At the r2SCAN meta-GGA level, ZrGa2Al [P4/mmm] shows a product of resistivity and electron mean free path along the c direction of 9.714 10⁻¹⁶ Ω m².